Computed values

| Crystal | Space group | Functional | Static dielectric constant |
|---|---|---|---|
| SrY2Si3O10 | P4/mmm | r2SCAN | 25.8 |